r²SCAN predicts that LiMgSO₄F (space group P-1, #2) has a nearest-neighbour bond length d(S–O) of 1.47 angstrom, a nearest-neighbour bond length d(Li–F) of 1.84 angstrom and a nearest-neighbour bond length d(Mg–F) of 1.93 angstrom.

r²SCAN gives SnInAg₆ (space group P-6m2, #187) a nearest-neighbour Ag–Ag distance of 2.93 angstrom, a nearest-neighbour bond length d(Ag–In) of 2.96 angstrom and a nearest-neighbour bond length d(Ag–Sn) of 2.97 angstrom.